## bare rhodium (111) substrate, band of the C-H stretch of CH3 bonded to two Rh (the higher in wavenumber of 2 such; one mode per cell) at the reacting site after the step AlMe3 → AlMe2* + Me*, 1.0 nm² cell
r2SCAN+rVV10 results
remark: the product may have lower forms
average bond length for the stretching mode: 1.097 Å
Cartesian force constant of the bonded pair projected onto the bond axis: 29.3 eV/Å²

## Si adatom on Al(100)
r2SCAN+rVV10 results
remark: this method missed its lab check on barriers
adatom migration barrier for hopping in the most favourable direction: 1.000 eV
exchange diffusion barrier with a surface atom: 0.612 eV